Computed values

| compound | case | theory | remark | adsorption energy (negative if bound) [eV] |
|---|---|---|---|---|
| P(NMe2)3 adsorbed on α-cristobalite SiO2(101) with 4.9 single silanols per nm² | molecular adsorption, coverage 0.61 nm⁻² | HSE06-D3//r2SCAN+rVV10 | the same calculation in r2SCAN+rVV10 missed its lab check | -0.98 |